| Crystal | Space group | Theory | Result |
|---|---|---|---|
| KB4CN3 | Cmcm | r2SCAN meta-GGA | net magnetic moment μ 0.0 μB per atom |
| Au3Pd/Pt/Au(111) surface (T = 200 °C) | - | PBE | mean d-band energy -2.90 eV; lowest energy of exchange with the subsurface layer -0.05 eV; ν(C–O) of atop CO 2064 cm-1; temperature at which desorption occurs 472 K |
| KBa4Au5 | Cmcm | DFT (PBE) | formation energy -0.7 eV/atom |
| Zn-doped GaSb (10^18.82 cm⁻³) grown at 400 °C with an anion share of 0.7 | - | HSE (33% exact exchange) defect energies in mass action | log10 hole carrier concentration (cm-3) 18.82; log₁₀ of the solubility C_sol in cm⁻³ 20.28; dopant chemical potential relative to saturation -0.525 eV |